First-principles data

formula; symmetry; case; experimental value; functional; remark; result
LaNiSiN; P4/nmm; neutral Si-on-Ni antisite, 32-atom cell, from the pure elements; -; DFT-HSE06; doubtful: it includes the strain energy of another functional's geometry; energy of formation 0.33 eV
LiSnBr3; P-1; substitutional Se impurity at the Br site (next to 1 Li), 1 of 18 replaced; -; DFT-PBEsol; doubtful: it relaxed to a cell whose proportions differ from the given one's by over 8%; "total spin moment per cell 1 Bohr magnetons; largest on-site spin moment 0.222 Bohr magnetons"
Zr2ZnSi; Amm2; (010)-oriented surface, 9.5-Å-thick slab; -; DFT (LDA); -; DOS near EF (about ±0.2 eV) 0.901 states/eV per atom
In5P3S3; Pm; substitutional Tl impurity at the In site (next to 1 P and 3 S), 1 of 15 replaced; -; DFT-PBEsol; -; substitution energy E_sub 1.07 eV
In3B3P5As; P3m1; Ga substituting for B (next to 3 As and 1 P), 1 in 9; -; DFT-HSE06; doubtful: the average over energy may be far from the value at the Fermi level itself, and can even change the other way; DOS near EF (about ±0.4 eV) 0.026 states/eV per atom
PdAl2; Pnma; substitutional Ge impurity at the Al site (10-fold site), 1 of 16 replaced; -; DFT-r2SCAN; -; "lattice constant a 5.576 Å; unit-cell parameter b 4.055 Å; unit-cell parameter c 8.094 Å; mean dopant–neighbour distance over the 10 closest atoms 2.746 Å; change in average atomic volume 2.212 %"
SnO; P212121; (010) surface, 10.9 Å film; SnO (P4/nmm): electron affinity = 3.8 eV (printed film about 4 nm thick, UPS); DFT-PBEsol; -; electron affinity χ 3.80 eV
Si4As3NO2; P1; -; -; SevenNet-0 (machine-learned potential); -; elastic-constant Debye temperature TD 286.5 K
NiCu3; -; film, in (001) orientation,, ~13 Å slab cut parallel to the {10-10} planes of the hexagonal parent structure; -; DFT-HSE06; -; electron work function 4.56 eV
NaFeO6I; P312; (11-20)-oriented surface, 7.5-Å-thick slab; -; vdW-DF2; doubtful: it includes the strain energy of another functional's geometry; surface energy 0.90 J m⁻²
La3Rh2CuIn3; P-62m; (10-10)-oriented surface, 19.5-Å-thick slab; -; DFT-r2SCAN; -; theoretical band gap 0.00 eV
SrCu2O3; Cmmm; Hf substituting for Cu, 1 in 12; -; OFR2; doubtful: it includes the strain energy of another functional's geometry; substitution energy E_sub -6.05 eV
CdZnSSe; Pmn21; (100)-oriented surface, 14.2-Å-thick slab; -; DFT-HSE06; -; surface energy 0.33 J m⁻²
Pb3SnSeTe3; P4mm; substitutional S impurity at the Te site (next to 6 Pb), 1 of 12 replaced; -; DFT-HSE06; -; "theoretical max. energy gap near EF 0.322 eV; theoretical highest occupied to lowest unoccupied eigenvalue gap 0.322 eV"
B2 TiRu; Pm-3m; (110) surface, 12.9 Å film; -; DFT-PBEsol; -; surface energy 2.83 J m⁻²
Sc4ZrAg; P4/mmm; (101)-oriented surface, 9.3-Å-thick slab; -; DFT-PBEsol; -; electron work function 3.31 eV
Pd12In3Sn; P4/mmm; neutral vacancy on the In sublattice (site 1 of 2), 32 atoms per supercell; -; DFT-r2SCAN; -; DOS near EF (about ±0.4 eV) 0.750 states/eV per atom
Rh8PbGe5Si2; Pm; far pair; -; DFT-HSE06; -; DOS near EF (about ±0.4 eV) 0.351 states/eV per atom
Zr2Se; P63/mmc; Cl substituting for Se, 1 in 8; -; HSE12s; -; DOS near EF (about ±0.4 eV) 0.560 states/eV per atom
CaPtPdAl2; P4/nmm; neutral Ca interstitial, 30-atom cell, from the pure elements; -; DFT-PBEsol; -; energy of formation 2.62 eV
CaRuB; P4/nmm; (101) surface, 10.6 Å film; -; DFT-r2SCAN; -; surface energy 1.24 J m⁻²
MgZn4Se4Te; Imm2; -; -; r2SCAN+D4; -; theoretical band gap 1.67 eV
Tb2O3; P-3m1; -; -; TASK; -; "DOS near EF (about ±0.2 eV) 1.898 states/eV per atom; degree of spin polarisation around EF -100 %; largest on-site spin moment 5.816 Bohr magnetons"
Sc3Ir2NiSn3; P31m; neutral vacancy on the Sn sublattice, vs. pure elements, 27 atoms/cell; -; PET-OMat-S (machine-learned potential); -; energy of formation 2.38 eV
ZrNi2Sn; P63/mmc; (10-10)-oriented surface, 11.0-Å-thick slab; -; DFT-HSE06; -; electron work function 3.56 eV
Cd2Hg3S2Te3; R3m; (11-20) surface, 8.8 Å film; -; DFT-PBEsol; -; electron affinity χ 4.32 eV
In2Al5P3As4; R3m; substitutional Sn impurity at the P site (next to 4 Al), 1 of 9 replaced; -; DFT-HSE06; doubtful: it includes the strain energy of another functional's geometry; substitution energy E_sub 2.79 eV
Ag2AlBS4; C2; -; -; DFT-HSE06; -; theoretical band gap 3.30 eV
PtPd4Cu4; I4/mmm; -; -; DFT-PBEsol; -; DOS near EF (about ±0.2 eV) 0.818 states/eV per atom
Y4Sb3Bi; Pm-3m; neutral vacancy on the Y sublattice (next to 6 Sb), vs. pure elements, 32 atoms/cell; -; DFT-r2SCAN; -; energy of formation 5.31 eV
Pd4AgO8; C2/m; (110)-oriented surface, 15.6-Å-thick slab; -; r2SCAN+rVV10; -; theoretical band gap 0.00 eV
4H-SiC; -; (10-10)-oriented surface, 5.3 Å thick hydrogen-passivated film; bulk SiC (4H, P63mc): band gap = 3.26 eV (indirect); DFT-HSE06; -; theoretical band gap 4.26 eV